- beta-gallium oxide [C2/m, no. 12], N–Zn defect pair (N_{O}–Zn_{Ga}), charge +2, spin 1, on the Ga site with 4 O at a mean 1.84 Å and the O site with 3 Ga at a mean 1.91 Å, about C1 symmetry, nucleus: Zn with 3 O at 1.85 to 1.91 Å and 1 N at 2.20 Å, part of the defect, 2.2 Å from the atom with the most spin: DD-PBE0 on HSE06 geometries (remark: the ground state is unsure) quadrupole coupling eQVzz/h of ⁶⁷Zn 53.6 MHz, net spin on the atom (in its Voronoi cell) 0.041 electrons
- rutile tin dioxide [P4_2/mnm, no. 136], N–Zn defect pair (N_{O}–Zn_{Sn}), charge 0, spin 1/2, about C1 symmetry, nucleus: Zn with 5 O at 1.92 to 2.22 Å, part of the defect, 2.46 Å from the atom with the most spin: DD-PBE0 on HSE06 geometries quadrupole coupling eQVzz/h of ⁶⁷Zn 16.9 MHz, net spin on the atom (in its Voronoi cell) 0.013 electrons
- zinc oxide, Ag–vacancy defect pair (Ag_{Zn}–V_{Zn}), charge -2, spin 1/2, about Cs symmetry, nucleus: Zn with 4 O at 1.89 to 1.99 Å, 3.19 Å from the atom with the most spin, mean of 2 alike: DD-PBE0 on HSE06 geometries quadrupole coupling eQVzz/h of ⁶⁷Zn -11.8 MHz, net spin on the atom (in its Voronoi cell) 0.003 electrons
- InGaZnO4 [P2/m], interstitial N, Ga and Zn ordered in rows, charge 0, spin 1/2, about Cs symmetry, nucleus: Zn with 4 O at 1.96 to 1.99 Å, 3.22 Å from the atom with the most spin, mean of 2 alike: PBEsol on HSE06 geometries quadrupole coupling eQVzz/h of ⁶⁷Zn 9.70 MHz, net spin on the atom (in its Voronoi cell) 0.002 electrons